(001)-oriented polar orthorhombic Hf0.5Zr0.5O2 (space group Pca2_1) between short-circuited tantalum-terminated TaN(111) electrodes (abrupt-interface monodomain model, ordered alloy 8 cation planes thick, TaN (rock salt) epitaxially strained to the film, P vs. cubic fluorite, added N coverage of 1/2 per outermost cation at the upper interface, P toward the lower interface) was studied in r2SCAN+rVV10 (remark: not checked against measurements), where its mean out-of-plane polar cation–anion displacement δ_z in the bulk crystal equals 0.29 angstrom. A single additional Cl atom in orthorhombic nickel silicide NiSi (Pnma, orthorhombic) (having replaced one Si by kick-out, that Si pushed off its site) was studied in GGA-PBEsol (remark: not checked against measurements; a lower pair with a displaced host atom isn't counted), where its formation energy relative to the most stable Cl site in the extreme Ni-rich limit, where a native defect has zero formation energy equals 3.34 eV, its formation energy relative to the most stable Cl site in the extreme Si-rich limit, where a native defect has zero formation energy equals 1.78 eV and its relative formation energy of Cl (most stable site = 0) at chemical potentials midway between the two limits equals 2.31 eV. the MnP-type NiSi(010) / 7 atomic planes of N-terminated rock-salt TaN(111) / MnP-type NiSi(010) junction (listed from the bottom up, matched at 3:10:3 surface cells, strained by up to 2.3%, each crystal's close-packed rows turned from the last one's by 7° then 7°) was studied in r²SCAN (remark: this method missed its lab check; an idealized interface; a layer is distorted or partly rebuilt; counted to the lower form of the bare face), where its lower-interface work of adhesion, NiSi/TaN equals 1.49 J/m^2. Within r2SCAN+rVV10, the reaction TiCl4 → TiCl3* + Cl* (dissociative adsorption) on pristine Co(0001) surface (lateral cell area of 0.84 nm²) (remark: not checked against measurements) is found to have a reactant adsorption energy (negative if bound) of -2.69 eV, an energy of reaction, from isolated reactants to product of -2.68 eV and an E_rxn at the most stable site found (product vs. separated reactants) of -2.75 eV. Sulfur trapped by the aluminum vacancy in cubic intermetallic Ni3Al (Pm-3m, cubic) (S coordinated by 12 Ni) was studied in r²SCAN (remark: run without spin, though r2SCAN would give the crystal moments), where its smallest ħω of the three localized S modes in a rigid host lattice equals 21 meV, its second-lowest of the three local vibrational mode energies of S (host atoms fixed) equals 21 meV and its highest S vibrational frequency ħω in the rigid-lattice approximation equals 23 meV. Within rev-vdW-DF2, the reaction CNH* → CN* + H* on Si-terminated IrSi(011) (axes b < a < c) precovered with 15.3 Si per nm² (1.57 nm² cell) (remark: this method missed its lab check on clean surfaces' barriers; the barrier may be far too high, as the path may not begin at the reactant's lowest pose; the layer is metastable) is found to have a ΔΔE_TS (covered − clean, each vs. gas phase) of -0.04 eV. Within rev-vdW-DF2 with HSE06 band edges, an Er-for-Zn substitution (ErZn) in orthorhombic ordered Mg0.5Zn0.5O (Pmc21, orthorhombic) (atomically ordered alloy, each species in equilibrium with its pure elemental phase) (remark: the guest's 4f shell is frozen; not checked against measurements) is found to have a defect formation energy at mid-gap of -4.35 eV and a thermodynamically stable charge state at E_F = E_VBM + E_g/2 of 1 e. Within HSE, a Fe-for-Ga substitution (FeGa) in α-Ga2O3 (R-3c, rhombohedral) (charge state +2, 3 unpaired electrons) is found to have a d(Fe–O) for the 3 closest O atoms of 1.81 angstrom, a harmonic iron–oxygen stretch constant for the 3 closest oxygen atoms of 9.3 eV/Å², a 4th to 6th shortest Fe–O interatomic distance of 1.94 angstrom and a k_stretch(Fe–O) for the 4th–6th nearest O of 4.4 eV/Å². A Cd-for-Si substitution (CdSi) in hexagonal niobium silicide NbSi2 (P6222, hexagonal) was studied in r²SCAN, where its partial charge on cadmium from Bader analysis equals -0.14 e, its local magnetic moment on Cd equals 0 μ_B, its relaxation volume ΔV_rel equals 8.9 Å3, its shortest cadmium-silicon distance equals 2.64 angstrom and its shortest cadmium-niobium distance equals 2.72 angstrom. An In atom (with a share of the trapped electrons; neighbours O at 2.22, 2.23, 2.27, 2.43 and 2.58 Å; nearest metal Ga at 2.88 Å; 1.66 Å from the defect) at an O vacancy (charge 0; the missing O was bonded to 1 In and 2 Ga; nearest metals In at 1.7 Å, Ga at 1.8 Å, Ga at 2.6 Å, Ga at 3.1 Å and In at 3.8 Å) in amorphous 3:2:1 indium-gallium-zinc oxide was studied in r²SCAN (remark: not checked against measurements; a learned potential made the glass; with the core hole its sign may differ), where its initial-state In 1s binding energy relative to the average for indium in the defect-free film equals 0.74 eV and its change in the atom's initial-state In 1s binding energy on introducing the defect equals 0.40 eV. the acid ionization of [Pb(C6H4O2)(H2O)2] to [Pb(C6H4O2)(OH)]⁻ and H⁺ with loss of H2O in aqueous solution (ligand, in any protonation state: catecholate) was studied in PBE0-D3(BJ)/SMD//B3LYP-D4 with no outer waters and a literature proton hydration energy (remark: the same calculation in ωB97M-V/SMD missed its lab check; the method's mean absolute error on like measurements is 4.1 log units), where its dissociation constant (pKa, 25 °C) equals 12.2. Within GGA-PBEsol, polar orthorhombic (Pca21) HfO2 with Sc on 12.5% of the cation sites and W on 6.25% of the cation sites (unstressed, one Hf26Sc4W2O64 SQS, uniform polarization inversion, SA-type oxygen displacement across the cation planes, Pbcm structure on the path) (remark: the same calculation in r2SCAN+rVV10 missed its lab check; real films switch at far lower fields) is found to have an intrinsic E_c from the steepest slope of the path (forward) of 19.9 MV/cm and an intrinsic coercive field for backward switching, from the steepest slope of the energy path of 21.0 MV/cm. A Zn atom (neighbours O at 1.91, 1.94 and 2.03 Å; H at 1.64 Å; nearest metal Zn at 2.99 Å; 1.64 Å from the defect) at an O vacancy with one H 4.0 Å away (charge -1; as H on metal; the missing O was bonded to 2 Ga and 2 Zn; the metals nearest to the vacant site are Ga at 1.3 Å, Zn at 1.8 Å, Zn at 2.1 Å, Zn at 3.2 Å and Zn at 3.4 Å) in amorphous oxide of Ga and Zn in the atomic ratio 1:1 was studied in r²SCAN (remark: such values missed their lab check; a learned potential made the glass; metals trap two of the electrons), where its ⁶⁷Zn quadrupolar coupling constant C_Q equals 16.4 MHz and its quadrupole asymmetry parameter η equals 0.82. Within r²SCAN, an In atom (bonded to 6 O; 3.73 Å from the defect) at interstitial H (charge -1; as H on metal; nearest metals Zn at 1.7 Å, In at 1.9 Å, In at 3.1 Å, Zn at 3.2 Å and In at 3.2 Å) in amorphous 4:1:1 indium-gallium-zinc oxide (remark: such values missed their lab check, which had only other elements; a learned potential made the glass; usually not the lowest form at this charge) is found to have a C_Q(¹¹⁵In) of 114 MHz and a quadrupole asymmetry parameter η of 0.73. WF6 adsorbate on a clean TiC(100) substrate (coverage 0.82 per nm², reacted: split into WF5 (on C and Ti) and F (on Ti), 1 W-F bond opened) was studied in r2SCAN+rVV10 (remark: this method missed its lab check; other products may be lower), where its reaction energy for chemisorption from the gas, with reaction at the surface (negative = exothermic) equals -2.72 eV. Within GGA-PBEsol, the band of the antisymmetric Si-N stretch of NH bonded to two Si (one mode per cell) at the reacting site after the step N-H* + SiMe3Cl → N-SiMe3* + HCl on β-Si3N4(0001) with 6.0 NH2 and 6.0 NH per nm² (1.5 nm² cell) (remark: not checked against measurements; the product may have lower forms; rough, from few k-points) is found to have a sum of the two in-plane components of the infrared intensity per cell of 120 km/mol. gaseous GeMe3Et (name: ethyltrimethylgermane) was studied in binary-encounter-Bethe (BEB) theory on G0W0 levels//ωB97X-D3(BJ) (remark: not checked against measurements), where its Maxwellian-averaged ionization rate coefficient at an electron temperature of 2 eV equals 4.3e-16 m³/s, its Maxwellian-averaged ionization rate coefficient at an electron temperature of 3 eV equals 3.8e-15 m³/s, its Maxwellian-averaged ionization rate coefficient at an electron temperature of 5 eV equals 2.6e-14 m³/s and its Maxwellian-averaged ionization rate coefficient at an electron temperature of 10 eV equals 1.4e-13 m³/s. Within DD-r2SCAN, Al on Si's site next to Si on C's site in 4H-SiC (P63mc) (on the quasi-cubic site of C and the quasi-cubic site of Si, net spin 0 μB at charge +1 and 1 μB at charge 0) (remark: such values missed their lab check) is found to have a vertical emission energy for radiative electron capture at charge state +1 of 2.22 eV, an E_opt (vertical), electron photoionization to the conduction band from charge 0 of 3.16 eV, a vertical luminescence energy for valence-band hole capture, initial defect charge 0 of 0.34 eV and a vertical photoionization energy for hole emission from charge state +1 of 1.28 eV. Within r2SCAN+rVV10, the reaction O-Pd(acac)* + N2H4 → O-Pd(NHNH2)* + Hacac (co-reactant's ligand exchange; following O-H* + Pd(acac)2 → O-Pd(acac)* + Hacac; the grafted Pd is bonded to one O and one OH of the surface) on α-cristobalite SiO2(101) with 4.9 single silanols per nm² (1.63 nm² cell) (remark: not checked against measurements; includes a rearrangement of the surface) is found to have an E_ads before reaction (negative = bound) of -1.81 eV. gaseous PtO(OH) (name: hydroxooxoplatinum) was studied in G0W0@ωB97X-D3(BJ)//ωB97X-D3(BJ) (remark: not checked against measurements), where its binding energy of occupied level 13, counted from the highest, with levels of like energy grouped equals 16.1 eV, its binding energy of occupied level 14, counted from the highest, with levels of like energy grouped equals 18.6 eV, its binding energy of occupied level 15, counted from the highest, with levels of like energy grouped equals 29.1 eV, its binding energy of occupied level 16, counted from the highest, with levels of like energy grouped equals 30.4 eV and its binding energy of occupied level 17, counted from the highest, with levels of like energy grouped equals 31.7 eV. Vacancy-mediated migration of Si in hexagonal molybdenum phosphide MoP (P-6m2, hexagonal) (occupying the P lattice site, associated with a missing P atom) was studied in r²SCAN (remark: this method missed its lab check), where its diffusion activation energy at constant vacancy concentration equals 1.98 eV. the gas-phase dissociation WOCl4(py)⁻ → WCl4(py) + O⁻ (py: pyridine) was studied in ωB97M-V//ωB97X-D3(BJ) (remark: not checked against measurements; far from the other functionals), where its ΔE of dissociation at 0 K equals 7.49 eV. K migration by the vacancy mechanism in Ti2AlC (P63/mmc) (on Al's site, paired with a vacancy of Al) was studied in optB86b-vdW on r2SCAN geometries (remark: not checked against measurements; a structure wasn't relaxed in its final electronic state; activation energies built on it missed their lab check), where its activation energy for migration within the (001) plane equals 0.73 eV and its highest transition-state energy among the impurity hops, referenced to the ground-state impurity–vacancy complex equals 0.22 eV. extra Cl atom at an interstitial site near the SiO2/Si3N4 interface (2.5 Å deep in the amorphous SiO2 measured from interface #2, number of bonds: 1 to N for charge +1 e, 1 to Si for charge -1 e) was studied in TASK (remark: one site in one model; its depth differs with its charge; the same calculation in HSE06 missed its lab check), where its Hubbard U of the defect level, U_eff, with q = 0 as the middle charge state equals 0.91 eV.